Crystal, Symmetry, Method, States at the Fermi level [per eV per atom]
PtCrO2, R-3m, r2SCAN+U, 0.10
ThNiSi3, Cmmm, DFT (r2SCAN), 0.29